formula; symmetry; system; method; lowest zone-center optical phonon frequency (negative if imaginary) [cm^-1]
Hf6NiAs2; P-62m; -; SevenNet-l3i5 (machine-learned potential); 63.76
Sr2NiO3I; No. 129; -; DFT-PBEsol; 33.12
ScZr2Ag3Al3; No. 38; -; PET-MAD-S 1.6 (machine-learned potential); 102.5
Si2H2Cl4; P21/c; at 1 GPa; SevenNet-0+D3(BJ) (machine-learned potential); 43.31
Fe5Pd; No. 164; -; EAM (force field); 50.17
Pd7AgCuSn3; No. 44; -; MACE-MPA-0 (machine-learned potential); 51.97
C16H30Si2; No. 2; P = 0.5 GPa; HSE06+D3(BJ); 51.24
Cd5Hg2S7; R3m; -; PET-OMat-S (machine-learned potential); 19.34
CdLi2SiTe4; No. 121; -; DFT (r2SCAN); 42.96
V3Nb2Al; No. 123; -; DFT-PBEsol; 108.9
TbPdAl5; No. 123; -; PET-OMat-S (machine-learned potential); 121.5
Rh3CuAl2; No. 156; -; DFT-PBEsol; 63.04